Simulation summary

According to DFT (PBE), As₃SbSn₄ (Pm-3m) (remark: doubtful: the cell and its end members may not have kept one structure) has an energy of mixing from SnAs and SnSb in the Fm-3m structure of 29.98 meV/atom.
According to DFT (PBEsol), Sn4Sb3As (Pm-3m) (remark: doubtful: the cell and its end members may not have kept one structure) has an energy of mixing from SnAs and SnSb in the Fm-3m structure of 28.43 meV/atom.